First-principles data

compound  system  theory  remark  result
SiO2 on Si(110)  Si atom (bonded to 2 O at 1.60 to 1.61 Å, 1 Cl at 2.03 Å and 1 Si at 2.32 Å; bonded to the added Cl; 1.3 Å into the amorphous SiO2 from the interface) at a Si dangling bond (backed by two O and one Si) with added Cl (charge 0; 1.8 Å into the amorphous SiO2 from the interface) in a stack  r²SCAN ΔSCF on HSE06 geometries  atoms' shifts narrowly missed their lab check; one small model of the interface; the frozen core made Si's shifts 12% too large in test molecules; includes this model's interface dipole  Si 2p core-level shift relative to the mean binding energy inside defect-free Si 2.60 eV
(11-20) 4H-SiC with a nitrided SiO2 dielectric  Si atom (bonded to 4 O at 1.60 to 1.64 Å; 6.1 Å from the defect's centre; 3.5 Å into the amorphous SiO2 from the other interface) at interstitial H (charge +1; 3.1 Å into the amorphous SiO2 from the interface) in a stack  HSE06 ΔSCF  atoms' shifts narrowly missed their lab check; one small model of the interface; the frozen core made Si's shifts 12% too large in test molecules; includes this model's interface dipole  Si 2p XPS chemical shift from the mean binding energy in the defect-free 4H-SiC interior 3.38 eV